Simulation summary

barium rhenium oxide (BaReO$_{3}$) (Pm-3m), (310) slab by r2SCAN => surface energy per unit area 1.36 J/m2
Cu6PdO8 (Immm), (100) surface by r2SCAN => surface energy per unit area 1.08 J/m2
strontium protactinium oxide (Sr$_{2}$Pa$_{2}$O$_{7}$) (Fd-3m), (211) slab by r2SCAN => surface energy per unit area 1.29 J/m2
Sr2Ca3As3 (P63/mcm), (0001) surface by r2SCAN+rVV10 => surface energy per unit area 0.68 J/m2